First-principles data

PdZn5 [P-62m], (21-30) surface
functional: r²SCAN
specific surface energy: 1.00 J m⁻²

monoclinic K₂InGaSn₄ [No. 9]
functional: r²SCAN
modulus of elasticity in shear: 28 GPa

orthorhombic TiVSi₄ [No. 22], wavelength: 250, thickness: 10
functional: PBEsol, from the optical spectrum
intraband plasma frequency: 3.83 eV

ZrPo2Te3 [Cmcm]
functional: HSE06 with spin-orbit coupling
HSE06+SOC band gap: 0.14 eV
topological gap (HSE06): 0.14 eV